{"compound": "Au2Ca2BiSb", "space_group": "P-4m2", "method": "PBEsol", "electronic density of states near the Fermi level (within about 0.4 eV) [states/eV per atom]": 0.116, "maximum zone-centre vibrational frequency of the computational cell [cm⁻¹]": 201.5, "energy of mixing ΔE_mix (reference states: AuCaBi and AuCaSb, both in space group F-43m) [meV/atom]": 2.469}
{"compound": "GaB2P3", "space_group": "P3m1", "method": "HSE06", "calculated VBM–CBM gap [eV]": 0.71}
{"compound": "InYGe2O7", "space_group": "C2", "method": "r2SCAN", "effective mass of electrons [m0]": 0.36}
{"compound": "CrSi2-type TaGe2", "method": "HSE06", "electronic density of states near the Fermi level (within about 0.2 eV) [states/eV per atom]": 0.308}
{"compound": "Zr4CB3", "space_group": "P2/m", "method": "MACE-MPA-0 (machine-learned potential)", "lowest ω_opt(Γ) (< 0 if imaginary) [cm⁻¹]": -178.7}
{"compound": "AsSBr", "space_group": "P-1", "method": "optB88-vdW", "mh* (harmonic average over directions) [m0]": 0.993}
{"compound": "AlGaAsN", "space_group": "R3m", "method": "LDA", "remark": "doubtful: it includes the strain energy of another functional's geometry", "enthalpy of formation [eV atom⁻¹]": -0.45}
{"compound": "ScYO2S", "space_group": "P4mm", "method": "r2SCAN", "lowest ω_opt(Γ) (< 0 if imaginary) [cm⁻¹]": 143.1, "direction-averaged optical dielectric constant": 4.557, "κl,avg (300 K) [W/(m K)]": 14.13, "κL perpendicular to c at room temperature [W/(m K)]": 16.21, "mean κ_lat of the monoisotopic crystal at room temperature [W/(m K)]": 14.16, "orientationally averaged refractive index in the long-wavelength limit": 2.135}
{"compound": "Mg2SeTe", "space_group": "R-3m", "system": "uniaxial strain ε = -0.5% along [1-100]", "method": "r2SCAN", "calculated minimum direct band gap [eV]": 1.911}
{"compound": "RuFeMn4Ti6", "space_group": "I4/mmm", "method": "LDA", "remark": "doubtful: it includes the strain energy of another functional's geometry", "enthalpy of formation [eV atom⁻¹]": -0.41}
{"compound": "Nb2P3", "space_group": "P-6m2", "method": "mBEEF", "volume per atom [Å^3/atom]": 16.7}
{"compound": "Ga2PdPtZr2", "space_group": "P-6m2", "method": "PET-OMAD-S (machine-learned potential)", "B0 [GPa]": 131}